First-principles data

rhombohedral WTe$_2$ (R3m)
functional: r2SCAN+rVV10
V/N: 25.9 Å3/atom